Computed values

At the DFT-HSE06 level, a selenium dopant on a phosphorus site in ZB InP (ground-state structure at each charge state q) shows a change in formation energy at a hydrostatic volume change of -1.5% (charge +1, Fermi level at the valence band top) of 57 meV, a change in formation energy at a hydrostatic volume change of +1.5% (charge +1, Fermi level at the valence band top) of -55 meV, a change in formation energy at -2% biaxial strain in the (001) plane (charge +1, Fermi level at the valence band top) of 140 meV, a change in formation energy at +2% biaxial strain in the (001) plane (charge +1, Fermi level at the valence band top) of 53 meV, a change in formation energy at -1% strain under uniaxial stress along [110] (charge +1, Fermi level at the valence band top) of 68 meV and a change in formation energy at +1% strain under uniaxial stress along [110] (charge +1, Fermi level at the valence band top) of 14 meV.

According to DFT-HSE06, Al on Hf's site next to Nb on Hf's site in monoclinic HfO2 (P21/c) (in its lowest form at each charge) (remark: not checked against measurements) has a change in formation energy at a hydrostatic volume change of -1.5% (charge 0) of -160 meV, a change in formation energy at a hydrostatic volume change of +1.5% (charge 0) of 161 meV, a change in formation energy at -2% biaxial strain in the (001) plane (charge 0) of -571 meV, a change in formation energy at +2% biaxial strain in the (001) plane (charge 0) of 422 meV, a change in formation energy at -1% strain under uniaxial stress along [100] (charge 0) of -60 meV and a change in formation energy at +1% strain under uniaxial stress along [100] (charge 0) of 64 meV.

According to DFT-HSE06, a vacancy on the oxygen sublattice adjacent to a lanthanum dopant on an aluminum site in corundum (Al2O3) (ground-state structure at each charge state q) (remark: the supercell may bias an open shell's anisotropy; not checked against measurements) has a change in formation energy at a hydrostatic volume change of -1.5% (charge +1, Fermi level at the valence band top) of 336 meV, a change in formation energy at a hydrostatic volume change of +1.5% (charge +1, Fermi level at the valence band top) of -334 meV, a change in formation energy at -2% biaxial strain in the (001) plane (charge +1, Fermi level at the valence band top) of 935 meV, a change in formation energy at +2% biaxial strain in the (001) plane (charge +1, Fermi level at the valence band top) of -747 meV, a change in formation energy at -1% strain under uniaxial stress along [100] in the most favourable orientation (charge +1, Fermi level at the valence band top) of 130 meV and a change in formation energy at +1% strain under uniaxial stress along [100] in the most favourable orientation (charge +1, Fermi level at the valence band top) of -157 meV.

At the DFT-HSE06 level, a zirconium dopant on a silicon site adjacent to a hafnium dopant on a silicon site in alpha-quartz SiO2 (P3221, no. 154) (ground-state structure at each charge state q) (remark: the supercell may bias an open shell's anisotropy; depends on the cell's size; not checked against measurements) shows a change in formation energy at a hydrostatic volume change of -1.5% (charge +1, Fermi level at the valence band top) of 62 meV, a change in formation energy at a hydrostatic volume change of +1.5% (charge +1, Fermi level at the valence band top) of -50 meV, a change in formation energy at -2% biaxial strain in the (001) plane (charge +1, Fermi level at the valence band top) of 177 meV, a change in formation energy at +2% biaxial strain in the (001) plane (charge +1, Fermi level at the valence band top) of -124 meV, a change in formation energy at -1% strain under uniaxial stress along [100] in the most favourable orientation (charge +1, Fermi level at the valence band top) of 3 meV and a change in formation energy at +1% strain under uniaxial stress along [100] in the most favourable orientation (charge +1, Fermi level at the valence band top) of -54 meV.